Formula & Symmetry & System & Functional & Remark & Lattice thermal conductivity reduction at 300 K [%] & Defect-induced thermal resistivity at 300 K [m K/kW] \\
\hline
c-BN & - & F_{N} defect, charge +1, 1 unpaired electron, no free-carrier scattering, 1e20 defects/cm³ & r²SCAN + T-matrix and Boltzmann transport & this method missed its lab check on dopants that give free carriers; the defect's scattering is probably a little low; leaves out scattering by the defect's spin or reorientation; rough, as an atom is too loosely held to be harmonic & 61 & 1.9 \\
3C-SiC & F-43m & Mg_{C} defect, charge +4, Mg relaxed off the site, like an interstitial beside a vacancy, no free-carrier scattering, 1e20 defects/cm³ & PBEsol (partly with r²SCAN force constants) + T-matrix and Boltzmann transport & the same calculation in r2SCAN missed its lab check on dopants that give free carriers; the defect's scattering is probably a little low; may not be converged in the phonon mesh; from a small supercell, whose images affect the defect strongly & 66 & 4.0 \\
wurtzite GaN & P6_3mc & Li_{Ga} defect, charge -2, no free-carrier scattering, 1e20 defects/cm³, averaged over directions & r²SCAN + T-matrix and Boltzmann transport & this method missed its lab check on dopants that give free carriers; the defect's scattering is probably a little low & 45 & 3.4 \\
alpha-Al2O3 & R-3c & Sn_{Al} defect, charge -1, no free-carrier scattering, 1e20 defects/cm³, averaged over directions & HSE06 (partly with r²SCAN force constants) + T-matrix and Boltzmann transport & the same calculation in r2SCAN missed its lab check on dopants that give free carriers; the defect's scattering is probably a little low; may not be converged in the phonon mesh & 32 & 13 \\